Computed values

DFT-r2SCAN predicts that a Ga dangling bond with three N back-bonds and added SH near the SiO₂ interface on the polar faces of GaN (0.7 Å deep in GaN, interface 1, Ga-face (0001) GaN/SiO₂) (remark: one site in one model; the site was built around H, so may be tight; a lower structure may be missing; the passivant also bonds to other atoms; a nearby site is lower; a lower state of another sort isn't counted; its depth differs with its charge; not checked against measurements) has an E_bind (> 0 for bound) with respect to free SH•, E_F at VBM(GaN) of 1.75 eV.